## potassium (K) (Im-3m, No. 229), (111) face, 7.6 Å film
RPBE results
remark: doubtful: it includes the strain energy of another functional's geometry
surface formation energy: 0.11 J/m2
measured: K (bcc, Im-3m): mean surface energy 0.149 J/m²

## gallium aluminum sulfide GaAlS3 (R3c, No. 161)
r2SCAN+D4 results
bulk modulus: 105 GPa

## platinum palladium telluride PtPdTe4 (P2_1/c, No. 14), (010) face, 13.5 Å film
LDA results
remark: doubtful: it includes the strain energy of another functional's geometry
surface formation energy: 0.61 J/m2

## moganite (silica)
LDA results
remark: doubtful: it includes the strain energy of another functional's geometry
formation energy from the elements: -3.04 eV/atom
measured: SiO2 (α-quartz): formation enthalpy -910.7 kJ/mol (298 K, assessed for consistency with phase equilibria)